Computed values

Calculations on gaseous Bi(NMe2)2 with PBE0-D3(BJ) yield a Bi-L bond length (L bound through N) of 2.128 Å, an intrinsic atomic orbital partial charge on the central bismuth of 0.65 e and a Bader charge of the central Bi atom of 0.93 e.